{"formula": "the reaction cod* → cyclo[CH2CH2CHCHCH2CHCHCH]* + H* on Al-terminated θ-CuAl2(001)", "case": "cod: 1,5-cyclooctadiene", "xc": "optB88-vdW//rev-vdW-DF2", "remark": "the same calculation in rev-vdW-DF2 missed its lab check", "activation energy from the adsorbed reactant [eV]": 1.14, "transition-state energy referenced to the vapor-phase reactant [eV]": -0.23}
{"formula": "Si dangling bond (three Si back bonds) near the interface of HfO2/SiO2/Si(001)", "case": "0.6 Å into the Si from interface 1, the upper (001) face of Si against SiO2", "xc": "TASK", "remark": "one site in one model; shallow levels aren't counted", "preferred charge state for a Fermi level at the Si valence-band edge [e]": 0.00, "thermodynamically stable charge state for EF at the Si CBM [e]": -1}
{"formula": "monoclinic hafnium oxide", "case": "W substitutional on Hf, charge -1, spin 3/2, about C1 symmetry, nucleus: W with 7 O at 2.03 to 2.72 Å, part of the defect and with the most spin", "xc": "HSE06", "remark": "transition-metal guests' couplings missed their lab check; much of the isotropic part may be the PAW potential's error; the PAW potential made test molecules' isotropic parts too large; the orbital term is left out, and may be large; the isotropic part lacks core polarization; in a test radical the isotropic part was over 25% off the all-electron value", "smallest-magnitude principal value of A(¹⁸³W) [MHz]": -168, "principal ¹⁸³W hyperfine coupling constant (second largest in magnitude) [MHz]": -172, "largest-magnitude principal value of the ¹⁸³W hyperfine tensor [MHz]": -175}
{"formula": "BH3 adsorbed on Rh(111) precovered with 4.0 Cl per nm²", "case": "1.01 nm² cell", "xc": "r²SCAN+rVV10//rev-vdW-DF2", "remark": "the same calculation in rev-vdW-DF2 missed its lab check on clean surfaces; the slab's lower magnetic state isn't used", "adsorption energy ΔE_ads (exothermic negative) [eV]": -2.68, "ΔE_ads relative to the clean surface (positive = weaker adsorption) [eV]": 0.36}
{"formula": "a-InGaZnO4 at a low density of 5.53 g/cm³", "case": "O atom (bonded to 2 Ga and 1 Zn; 3.40 Å from the defect) at an O vacancy holding one H (charge +1; as H on metal; the missing O was bonded to 3 In and 1 Zn; nearest metals In at 1.8 Å, In at 2.5 Å, In at 2.8 Å, In at 2.9 Å and Zn at 3.0 Å)", "xc": "LAK on r²SCAN geometries", "remark": "such values missed their lab check; a learned potential made the glass", "¹⁷O quadrupolar coupling constant C_Q [MHz]": 4.52}
{"formula": "reaction CH2C(O)CHNCH* + O* → CH2C(O)CHNC* + OH* on the Cu(111) surface", "xc": "r²SCAN+rVV10//rev-vdW-DF2", "remark": "not checked against measurements", "ΔEr (each adsorbed species calculated separately) [eV]": -0.55}
{"formula": "parallel bilayer of CdI2-type ZnCl2 on H-MoTe2 with its upper layer shifted 5/12 of the cell's long diagonal from AbA AbC stacking", "case": "sites lettered from the bottom, anions in capitals, strained to a common lattice, AbA BcA is at 1/3", "xc": "r²SCAN+rVV10", "remark": "not checked against measurements", "E − E(AbA BcA) [meV per unit cell]": 7.06, "vertical distance between the nearest atomic planes of adjacent layers [Å]": 3.481, "potential step (top vacuum minus bottom vacuum) [mV]": 124.1}
{"formula": "a-SiO2 (4.1 OH/nm²)", "case": "reaction [C2H3O2]* + Hf(OtBu)4 → OtBu* + [C2H3O2]Hf(OtBu)3 (Hf(OtBu)4 = tetrakis(tert-butoxo)hafnium) at a full inhibitor layer of acetic acid (bound by AcOH + OH* → C2H3O2* + H2O; 3.4 per nm²), less one molecule per cell,, 1.45 nm² cell", "xc": "optB88-vdW//r²SCAN+rVV10", "remark": "not checked against measurements; one patch of a glass that a learned potential made; the slab has a lower form", "transition-state energy referenced to the reactants at infinite separation [eV]": -0.60, "activation barrier from the adsorbed state [eV]": 0.85, "reaction energy to the adsorbed products, relative to the separated reactants [eV]": -0.79, "E(separated products) − E(separated reactants) [eV]": -0.57}
{"formula": "adlayer of ScCp on Sc/Si-terminated ScSi(010) (axes c < a < b)", "case": "1.16 nm² cell", "xc": "rev-vdW-DF2", "remark": "not checked against measurements", "mean formation energy per adsorbate at 0.9 per nm², against Sc(s), CH4(g) and H2(g) [eV]": 4.53, "mean formation energy per adsorbate at 3.4 per nm², against Sc(s), CH4(g) and H2(g) [eV]": 3.79, "mean formation energy per adsorbate at 4.3 per nm², against Sc(s), CH4(g) and H2(g) [eV]": 3.83}
{"formula": "O vacancy with added N near the amorphous Al2O3/amorphous InGaZn4O7 interface", "case": "1.0 Å into the amorphous InGaZn4O7 from interface 1", "xc": "HSE06", "remark": "one site in one model; includes a wider rearrangement of the stack; not checked against measurements", "N binding energy at fixed charge state q = +1 (free-atom reference, positive = bound) [eV]": 4.12}
{"formula": "Be1 Cu1", "sg": "Pm-3m", "xc": "PBEsol + Boltzmann transport", "remark": "the same calculation in r2SCAN missed its lab check", "electron mean free path λ at 295 K, from the ρλ product and the phonon-limited resistivity [nm]": 15.8, "current-weighted electron mean free path at 295 K [nm]": 16.5}
{"formula": "O vacancy in amorphous In–Ga–Zn–O with a cation ratio In:Ga:Zn of 5:1:6", "case": "162-atom sample no. 5, Fermi level at the conduction band minimum, against ½O2", "xc": "HSE06 (relaxed in HSE06)", "remark": "a learned potential made the glass; not checked against measurements", "formation plus migration energy for long-range diffusion, from the lowest-energy site, charge state +2 [eV]": 3.20}